Calculated properties

| formula | method | result |
|---|---|---|
| Mo in place of one Cu atom 1.8 Å below the Cu(100) surface | rev-vdW-DF2 | height h of Mo above the top atoms of the bare surface -1.65 Å; off-site displacement of Mo 0.10 Å; nearest Mo–Cu separation 2.55 Å; net charge on molybdenum (Bader partitioning) 0.50 e; largest shift in a host atom's position 0.13 Å |
| Mo in place of one W atom in the top plane of the W(100) surface | rev-vdW-DF2 | height h of Mo above the top atoms of the bare surface 0.01 Å; off-site displacement of Mo 0.01 Å; nearest Mo–W separation 2.50 Å; net charge on molybdenum (Bader partitioning) 0.01 e; largest shift in a host atom's position 0.03 Å |